Calculated properties

Calculations on Si: the Si(001) surface with 1 As, 2 B and 1 H added, structure 76010d with r2SCAN meta-GGA yield a total energy change from the initial state of -0.23 eV.